DFT results

FrHI4 [P-1] | r2SCAN+rVV10 | minimum H–I interatomic distance 1.68 Å | dNN(I–I) 2.92 Å | minimum Fr–I interatomic distance 3.96 Å
Na2PrDyO4 [I-4m2] | r²SCAN | minimum Dy–O interatomic distance 2.26 Å | minimum Na–O interatomic distance 2.35 Å | minimum Pr–O interatomic distance 2.38 Å